bare a-InGaZnO4 surface, surface Zn atom (bonded to 3 O, and to F of the adsorbate; 1.5 Å below the adsorbate-free surface's top heavy atom) beside reacted HF (split into F (on In and Zn) and H (on O)), θ = 0.86 nm⁻²
functional: r²SCAN ΔSCF on r²SCAN+rVV10 geometries
remark: its lab check passed, but had no case like this; one small patch, and a learned potential made the glass; its calibration, in a metal, may not carry over; other products may be lower
BE(Zn 2p3/2) relative to E_vac of the surface prior to adsorption (single-line experimental calibration): 1027.96 eV

step in which adsorbed MoOCl4 and adsorbed B react to give adsorbed MoOCl3 and adsorbed BCl on Mo(110)
functional: r²SCAN+rVV10//rev-vdW-DF2
remark: the same calculation in rev-vdW-DF2 missed its lab check; the barrier may be far too high, as the path may not begin at the reactant's lowest pose
activation energy Ea (reference: reactants adsorbed separately): 0.92 eV

borophosphosilicate glass (Si28B6P4O75, B:P:Si = 3:2:14), reaction B-O + HCl → B-Cl + H-O of one molecule with one B-O bond, at one 1.37 Å bond chosen for a low-energy saddle point, where the B under attack has 3 O neighbours and the leaving O has 1 B and 1 Si, its other bond lying at 127° to this one
functional: transition-state theory on r²SCAN+rVV10
remark: not checked against measurements; the glass is a bond-switching model; may be several orders of magnitude too high; the attacked bond doesn't fully break; no tunnelling or back reaction
base-10 logarithm of the unimolecular rate constant in s⁻¹ for reaction of the pre-reactive complex at 25 °C: -2.6
lg r at 25 °C (reaction frequency r per bond in s⁻¹, gas uptake equilibrated at 1 bar): -6.5

Cl substituting for Co at the coincidence interface of Si-terminated CoSi2(111) with Ta-terminated WC-type TaN(0001), substituting on the most compressed Co site, one solute atom per 0.86 nm², matched at 7:12 surface cells, rotated by 10.9°, TaN strained by -2.2% and -2.2%
functional: r2SCAN meta-GGA
remark: not checked against measurements; an idealized interface, with no sites tried inside the TaN
impurity segregation energy with respect to a substitutional lattice site in bulk CoSi2 (negative if bound): 0.60 eV

substitutional W at the In site with added H near the interface between amorphous Al2O3 and bixbyite In2O3(001), 6.6 Å past interface 1 into the bixbyite In2O3
functional: HISS
remark: one site in one model; the passivant doesn't stay bonded at the defect; not checked against measurements
binding energy of H relative to a free H atom (positive if bound), charge state +3 before and after binding: 2.59 eV
binding energy of H relative to a free H atom (positive if bound), charge state +2 before and after binding: 1.78 eV
H removal energy referenced to the free atom at EF = Ev + Eg of bixbyite In2O3 (positive if bound): 1.92 eV

zinc-blende BAs, Se_As, defects of charge +1 at 1 × 10²⁰ cm⁻³, no scattering by free electrons or holes
functional: PBEsol (partly with r²SCAN force constants) + T-matrix and Boltzmann transport
remark: the same calculation in r2SCAN missed its lab check on dopants that give free carriers
⟨τph-def⁻¹⟩ at 1.5 THz (IFC perturbation only): 0.0065 ns⁻¹
⟨τph-def⁻¹⟩ at 2 THz (IFC perturbation only): 0.020 ns⁻¹
⟨τph-def⁻¹⟩ at 3 THz (IFC perturbation only): 0.10 ns⁻¹
⟨τph-def⁻¹⟩ at 4 THz (IFC perturbation only): 0.62 ns⁻¹
⟨τph-def⁻¹⟩ at 6 THz (IFC perturbation only): 1.6 ns⁻¹
⟨τph-def⁻¹⟩ at 8 THz (IFC perturbation only): 7.5 ns⁻¹

cleavage of hydrogen from surface-bound CHC, with C2 and H both staying adsorbed, on TaSi2(10-12) terminated by silicon
functional: optB88-vdW//rev-vdW-DF2
remark: not checked against measurements
reaction energy for separately adsorbed reactants and products: 0.81 eV

the first transition state in the aqueous cleavage of the Si-O bond of SiF3-OAs(OH)2 (a cluster model of arsenic-doped oxide) by HF2⁻, 3 further explicit waters, etchant at 1 mol/L, associative path; at this point: Si-O forms and H transfer
functional: ωB97M-V/SMD//B3LYP-D4
Si-O WBO (bond to leaving group): 0.84
q_IAO(central Si): 2.08 e
intrinsic atomic orbital (IAO) charge of the departing oxygen: -0.98 e
Si-O Wiberg bond order (forming bond): 0.10

the gas-phase reaction Ti(NMe2)3(StBu) → Ti(NMe2)3 + StBu
functional: a collision-limit estimate on ωB97M-V//PBE0-D3(BJ)
remark: not checked against measurements; unsure, as CCSD(T) disagrees
log10 of the upper-bound first-order rate constant (s⁻¹) in the high-pressure limit at 200 °C: -15.4
log10 of the upper-bound first-order rate constant (s⁻¹) in the high-pressure limit at 300 °C: -9.2
log10 of the upper-bound first-order rate constant (s⁻¹) in the high-pressure limit at 400 °C: -4.9

ZB GaN containing 4.17% ytterbium (cation basis), cell and ions relaxed to zero stress, single Ga46Yb2N48 SQS cell
functional: DFT (PBEsol)
remark: not checked against measurements
unit-cell parameter a: 4.524 Å

amorphous In-Zn oxide (In:Zn = 1:1), O atom (bonded to 3 In and 1 Zn; 3.92 Å from the defect) at an O vacancy holding two H (charge +2; as one H on metal and a hydroxyl; the missing O was bonded to 4 In; nearest metals In at 2.0 Å, In at 2.1 Å, In at 2.4 Å, In at 2.6 Å and In at 3.5 Å)
functional: HSE06 on r²SCAN geometries
remark: such values missed their lab check; a learned potential made the glass
¹⁷O C_Q: -1.89 MHz

bare (111) face of copper, reaction Zr(NMe2)4 → Zr(NMe2)3* + NMe2* (Zr(NMe2)4 = tetrakis(dimethylamido)zirconium) at a full inhibitor layer of acetylacetone (enol) (bound by Hacac → C5H7O2* + ½ H2; 2.7 per nm²), supercell area 1.48 nm², p_gas = 10 Pa
functional: transition-state theory on rev-vdW-DF2//r²SCAN+rVV10
remark: not checked against measurements; a higher saddle may lie on the way; from a constrained structure, not a true saddle; the inhibitors move aside, over an unknown barrier; with estimated vibrations
log10 of the rate constant from the adsorbed state in s⁻¹ at 250 °C: -0.7

freestanding ZnO thin film with (10-10) orientation and 3 cation layers derived from the wurtzite structure (P63mc), without adsorbed species
functional: one-shot HSE06 on r²SCAN+rVV10 orbitals and geometries
remark: not checked against measurements; the k-mesh can miss a band edge
EA (bulk band edge, mean of both faces): 4.87 eV

gas-phase addition Mo((CH3)3CN)2(N(CH3)2)2 + NH3 → Mo((CH3)3CNH)((CH3)3CN)(N(CH3)2)2(NH2)
functional: ωB97X-D3(BJ)
q_Hirshfeld(Mo) in the product: 0.81 e

Ta (Im-3m), freestanding 1.81 nm thick membrane with (111) surface orientation, made, [10-1] transport, 19 ML slab, 300 K
functional: RPBE on rescaled r²SCAN geometries
remark: not checked against measurements; functionals differ widely on its moments
ballistic conductance per unit width for a Fermi level shift of -0.2 eV: 18.0 G₀/nm
ballistic conductance per unit width for a Fermi level shift of -0.1 eV: 16.4 G₀/nm
ballistic conductance per unit width for a Fermi level shift of +0.1 eV: 14.9 G₀/nm
ballistic conductance per unit width for a Fermi level shift of +0.2 eV: 13.7 G₀/nm

isolated Cr⁰–Tl⁰ atom pair, lowest electronic state found, unrestricted calculation
functional: scalar-relativistic MP2
remark: unlike r2SCAN's
N↑ − N↓ at 1.2 Å separation: 3
N↑ − N↓ at 1.4 Å separation: 7
N↑ − N↓ at 1.6 Å separation: 7
N↑ − N↓ at 1.8 Å separation: 7
N↑ − N↓ at 2 Å separation: 7

missing Sn atom in free-standing puckered monolayer SnS
functional: HSE06 hybrid DFT
remark: such values missed their lab check
(2-/0) charge transition level above the VBM: 1.18 eV
(2-/0) charge transition level below the CBM: 1.05 eV
(0/-2) charge transition level relative to the vacuum level: -4.03 eV

HfZrO4 (Pc), nearest-neighbor V_O–V_Zr pair, polar orthorhombic phase, Hf and Zr in alternate (001) planes, charge -2, on the O site with 2 Zr at 2.04 to 2.16 Å and 1 Hf at 2.13 Å, atom: Zr with 6 O at 2.00 to 2.26 Å, 2.4 Å from the defect
functional: r²SCAN ΔSCF
remark: such values missed their lab check, which had only other elements
Zr 3d core-level shift relative to the perfect crystal: -0.21 eV
Zr 3d initial-state CLS vs. defect-free bulk: -0.22 eV
ΔEB(Zr 3d) due to final-state effects (vs. the pristine host): 0.01 eV

hydrogen-passivated Si(100)-2×1 surface with a single H on every dimer atom, C atom (in C3H6O2; bonded to 2 H and 2 C) of reacted EtCOOH (inserted into a surface Si-Si bond), θ = 0.85 nm⁻²
functional: r²SCAN on r²SCAN+rVV10 geometries
remark: other products may be lower
net Bader charge of the carbon atom in the ground state: 0.08 e
final-state partial charge on C from Bader analysis, including the charge of the core hole: -1.08 e
Bader electron gain ΔN of the adsorbate in response to core ionization (overestimates the transferred charge): 0.21

t-phase ZrO2 (space group P42/nmc) with 6.25 cation% Sr and 6.25 cation% Mo, cell and ions relaxed to zero stress, single Zr28Sr2Mo2O64 SQS cell
functional: r²SCAN+rVV10
effective CN of O: 3.0
mean bond distance of O to its bonded neighbours: 2.112 Å

substitutional N at the O site in a-InGaZnO with In:Ga:Zn = 1:4:1, mean over 6 sites with 3 Ga around the replaced O
functional: HSE06 hybrid DFT
remark: a learned potential made the glass; not checked against measurements, and a related check on crystals missed; a single hole may be bound too weakly
effective two-electron correlation energy (U_eff): -0.33 eV

the Al vacancy on fcc Al(110), ideal cut
functional: DFT (PBEsol)
remark: the same calculation in r2SCAN missed its lab check on pure metals' adatoms; this ideal face wouldn't be stable in equilibrium
energy barrier to migration parallel to [-110]: 0.53 eV
diffusion barrier Em perpendicular to [-110]: 0.53 eV

TiPtSi (Pnma), structure optimized with r2SCAN, axes chosen so that c > a > b
functional: HSE06 + Boltzmann transport with a constant mean free path
remark: the same calculation in r2SCAN missed its lab check; a component's sign depends on the scattering that is assumed
ordinary low-field Hall coefficient RH for B ∥ a at 295 K (negative for electrons): 15.2 ×10⁻¹⁰ m³/C
ordinary low-field Hall coefficient RH for B ∥ b at 295 K (negative for electrons): 136 ×10⁻¹⁰ m³/C
ordinary Hall resistivity per unit field ρH/B at 295 K for weak B along c (negative for electron-like conduction): 67.7 ×10⁻¹⁰ m³/C
directional mean of the ordinary Hall coefficient for ωcτ ≪ 1 at 295 K (RH < 0 for electrons): 72.8 ×10⁻¹⁰ m³/C

the reaction COOH* → CO2* + H* on Ru(10-11)
functional: harmonic transition-state theory on r²SCAN+rVV10//rev-vdW-DF2
remark: the same calculation in rev-vdW-DF2 missed its lab check on barriers
log10 of the forward rate coefficient in s⁻¹ at 200 °C: 5.8
log10 of the forward rate coefficient in s⁻¹ at 300 °C: 7.2
log10 of the forward rate coefficient in s⁻¹ at 400 °C: 8.1
log10 of the reverse rate coefficient in s⁻¹ per surface site at 300 °C, for unit coverages of the reacting species: 2.2